DFT-r2SCAN gives ZrCr5P3 in P21/m an average Bader charge of Zr of 1.62 e, an average Bader charge of Cr of 0.63 e and an average Bader charge of P of -1.59 e.

DFT-r2SCAN gives monoclinic Mo3Ti4V4 in C2/m an average Bader charge of Ti of 0.85 e, an average Bader charge of V of 0.06 e and an average Bader charge of Mo of -1.21 e.

DFT-r2SCAN gives monoclinic BaGa2Ge2O8 in P2_1/c an average Bader charge of Ba of 1.70 e, an average Bader charge of Ga of 1.97 e, an average Bader charge of Ge of 2.48 e and an average Bader charge of O of -1.33 e.

DFT-r2SCAN gives Mg3Ni2Ge in Fd-3m an average Bader charge of Mg of 1.45 e, an average Bader charge of Ni of -1.82 e and an average Bader charge of Ge of -0.73 e.

DFT-r2SCAN predicts that Ca2PdPt3 in R-3m has an average Bader charge of Ca of 1.41 e, an average Bader charge of Pd of -0.43 e and an average Bader charge of Pt of -0.80 e.

DFT-r2SCAN predicts that cubic CrMn2Ti in Fm-3m has an average Bader charge of Ti of 1.03 e, an average Bader charge of Cr of 0.10 e and an average Bader charge of Mn of -0.56 e.

r2SCAN+rVV10 gives tetragonal At3KNa2 in I4/mmm an average Bader charge of K of 0.79 e, an average Bader charge of Na of 0.87 e and an average Bader charge of At of -0.84 e.

DFT-r2SCAN predicts that Sr2Ca(AsO4)2 in R-3m has an average Bader charge of Sr of 1.66 e, an average Bader charge of Ca of 1.69 e, an average Bader charge of As of 2.81 e and an average Bader charge of O of -1.33 e.

DFT-r2SCAN predicts that YMn6Sn4Ge2 in P6/mmm has an average Bader charge of Y of 1.64 e, an average Bader charge of Mn of 0.29 e, an average Bader charge of Sn of -0.34 e and an average Bader charge of Ge of -1.00 e.

DFT-r2SCAN predicts that hexagonal Ce3NiS7Si in P6_3 has an average Bader charge of Ce of 1.90 e, an average Bader charge of Ni of 0.35 e, an average Bader charge of Si of 2.71 e and an average Bader charge of S of -1.25 e.

DFT-r2SCAN predicts that monoclinic PRu2Sb3 in Pm has an average Bader charge of Ru of -0.23 e, an average Bader charge of Sb of 0.23 e and an average Bader charge of P of -0.24 e.

DFT-r2SCAN gives Sr2EuPtO6 in P21/c an average Bader charge of Sr of 1.62 e, an average Bader charge of Eu of 2.02 e, an average Bader charge of Pt of 1.80 e and an average Bader charge of O of -1.18 e.